Computed values

compound; system; theory; remark; transition level ε(+/-) measured down from the CBM [eV]
F on O's site in amorphous In-Ga-Zn oxide (In:Ga:Zn = 2:1:1); mean over sites; HSE06 (relaxed in HSE06); "a learned potential made the glass; not checked against measurements; some sites trap no further electrons; some of its traps are shallow in r2SCAN, and may ionise in a larger cell"; -0.78
F_O defect in melt-quenched amorphous InGaZnO4 (quench rate: 3 K/ps); at an O site originally bonded to Ga at 1.87 Å, Zn at 2.06 Å, In at 2.12 Å; HISS; "a learned potential made the glass; not checked against measurements; one site in one model; includes a lasting rearrangement of the glass"; -0.56
single N-for-O substitution in an amorphous oxide with cation composition In:Ga:Zn = 3:2:1; at an O site originally bonded to In at 2.08 Å, In at 2.13 Å, In at 2.27 Å; HSE06 (relaxed in HSE06); "a learned potential made the glass; not checked against measurements, and a related check on crystals missed; the RPA puts such levels lower in energy; one site in one model"; 0.78
single F-for-O substitution in an amorphous oxide with cation composition In:Ga:Zn = 2:2:1; at an O site originally bonded to In at 2.12 Å, Zn at 2.13 Å, In at 2.19 Å, In at 2.25 Å; HISS; "a learned potential made the glass; not checked against measurements; one site in one model; includes a lasting rearrangement of the glass"; -0.74